r2SCAN+rVV10 run on hydroxylated (101) face of α-cristobalite SiO2 with 4.9 OH nm⁻² present as single silanols, band of the O-H stretch of weakly hydrogen-bonded OH bonded to Si (the higher in wavenumber of 2 such; 2 modes per cell) at the reacting site before the step O-H* + Hf(MeCp)2Me(OMe) → O-Hf(MeCp)2Me* + MeOH, cell area 1.6 nm² (remark: such values missed their lab check in r2SCAN+rVV10) finished: harmonic freq. (intensity-weighted avg.) = 3772 cm-1, harmonic wavenumber with deuterium substituted for hydrogen = 2747 cm-1
rev-vdW-DF2 run on OH-terminated α-Al2O3(0001) with 15.3 bridging OH nm⁻², band of the O-H stretch of weakly hydrogen-bonded OH bonded to two Al (3 modes per cell) at the reacting site after the step O-H* + HfBr4 → O-HfBr3* + HBr, cell area 1.4 nm² (remark: such values missed their lab check in r2SCAN+rVV10; the product may have lower forms) finished: harmonic freq. (intensity-weighted avg.) = 3537 cm-1